Simulation summary

* Li₂Zr₆BCl₁₅ (I4/mmm, #139): r2SCAN+rVV10 atomic volume 21.7 Å^3/atom
* SbSiTe₃ (R-3, #148): a fit to the RPA's screening (on r2SCAN's bands) inverse range of the dielectric screening 1.15 Å⁻¹
* CdIn₄As₄Se (R3m, #160): DFT (r2SCAN) E_form -0.46 eV/atom
* CaZn₂Te₃ (Cc, #9): r2SCAN+rVV10 mass per unit volume 4.72 g/cc, decomposition energy (negative if stable) 165 meV/atom, E_coh 3.02 eV/atom
* CuMg₂Nb₂O₈ (C2/c, #15): DFT (r2SCAN) largest local moment 0.70 μ_B, μ_0M 0.00 T, energy gain of the FM state over the most stable alternative spin configuration -4 meV per magnetic atom
* K₂PbBi₂ (C2/m, #12): r2SCAN+rVV10 lowest E_f (antisite pair) 0.18 eV
* Sr₃WO₆ (R-3, #148): DFT (r2SCAN) shear modulus μ 39 GPa, tensile modulus 103 GPa
* HfMoN₂ (Pnma, #62), (101) surface plane: DFT (r2SCAN) γ_surf 2.02 J m-2
* Ta₃Fe₈Ga (P3m1, #156), (0001) surface plane: DFT (r2SCAN) γ_surf 2.15 J m-2
* MnFeGa (Pnma, #62), (210) surface plane, slab: large: RPBE adsorption energy of atomic nitrogen at the GGA-RPBE level -0.75 eV, adsorption energy of atomic oxygen at the GGA-RPBE level -0.43 eV, RPBE adsorption energy of N relative to that of O -0.32 eV
* BiTeO₄ (Cc, #9): r2SCAN+rVV10 shear modulus μ 43 GPa, tensile modulus 112 GPa
* Al₂GeI₈ (C2/m, #12): r2SCAN+rVV10 E_form -0.62 eV/atom
* A15 Nb₃Sn (Pm-3n, #223), (100) surface plane: DFT (r2SCAN) work function Φ 3.87 eV
* LaAsO₃ (P2₁/m, #11): DD-r2SCANH with spin-orbit coupling smallest vertical gap relative to the band gap E_g, both from DD-r2SCANH 0.00 eV
* Cd4BeTe5 (I-4): G0W0@r2SCAN computed G₀W₀ quasiparticle band gap 2.22 eV
* SrPbO2 (P21/m): hybrid DFT (HSE06) computed VBM–CBM gap 1.88 eV